crystal	space group	functional	result
Cr$_4$Cu$_3$AgO$_{12}$	Im$\bar{3}$	r²SCAN+U	E$_{form}$ -1.45 eV/atom
Na$_3$Br$_2$Cl	Immm	r²SCAN+rVV10	modulus of rigidity 15.5 GPa; elastic modulus (E) 38.8 GPa; Poisson's ratio (μ) 0.25; calculated density 3.01 g/cm^3; bulk modulus (K) 25.7 GPa; universal anisotropy 0.53
lanthanum oxytelluride	I4/mmm	r²SCAN shifted to the HSE06 gap	static refractive index n(0) 2.44; optical dielectric constant 5.96; refractive index n (λ = 589 nm) 2.60; optical birefringence (λ → ∞) 0.139; birefringence Δn at 589 nm 0.206; Abbe no. 10
FeNi$_3$Se$_8$	C2/m	r²SCAN+rVV10	mean Bader atomic volume of nickel 10.4 Å³; mean Bader atomic volume of iron 10.1 Å³; mean Bader atomic volume of selenium 22.4 Å³